Computed values

DFT-r2SCAN predicts that a (0 1 0) slab of orthorhombic intermetallic VCr₂Ga [#40] (top layer 2 Ga, then VCr) has an E_vac − E_F of 4.5 eV.